Formula & System & Theory & Remark & Result \\
\hline
WS2 (2H polytype, P63/mmc) containing 7.7×10²⁰ Os atoms per cm³ on 4.17% of its W lattice sites & bulk van der Waals crystal, ordered neutral dopants, lattice fixed at undoped-host r2SCAN+rVV10 values, mm2 (C2v) site, without spin-orbit coupling & TASK on r²SCAN+rVV10 geometries & not checked against measurements & calculated mean energy of the lowest dopant-induced gap band relative to the valence-band maximum 0.49 eV; calculated minimum energy of the lowest impurity band in the band gap, measured from the valence band maximum 0.36 eV; calculated lowest in-gap IB top above the VBM 0.56 eV; fractional occupation of the lowest impurity band within the gap 100 %; Os character of the lowest in-gap impurity band 25 %; projection onto Os's neighbours of the lowest-lying in-gap impurity band 12 % \\
3C-SiC (F-43m) with Pb on 3.12% of the C sites (1.5×10²¹ cm⁻³) & periodic array of neutral dopants, at the undoped r2SCAN lattice, no spin-orbit coupling & LAK on r²SCAN geometries & not checked against measurements; the valence band edge is ill-defined & calculated mean energy of the lowest dopant-induced gap band relative to the valence-band maximum 0.77 eV; calculated minimum energy of the lowest impurity band in the band gap, measured from the valence band maximum 0.62 eV; calculated lowest in-gap IB top above the VBM 1.30 eV; fractional occupation of the lowest impurity band within the gap 100 %; Pb character of the lowest in-gap impurity band 33 %; projection onto Pb's neighbours of the lowest-lying in-gap impurity band 23 % \\
4H-SiC (P63mc) doped with lead to 1.3×10²¹ cm⁻³ (2.78% of the carbon sites) & neutral impurity under periodic boundary conditions, hexagonal-layer site surrounded by 4 Si, site-symmetry group 3m, cell held at the undoped r2SCAN lattice, without spin-orbit coupling & LAK on r²SCAN geometries & not checked against measurements; another form is close in energy, and other methods may prefer it & calculated mean energy of the lowest dopant-induced gap band relative to the valence-band maximum 0.82 eV; calculated minimum energy of the lowest impurity band in the band gap, measured from the valence band maximum 0.61 eV; calculated lowest in-gap IB top above the VBM 0.88 eV; fractional occupation of the lowest impurity band within the gap 100 %; Pb character of the lowest in-gap impurity band 33 %; projection onto Pb's neighbours of the lowest-lying in-gap impurity band 24 % \\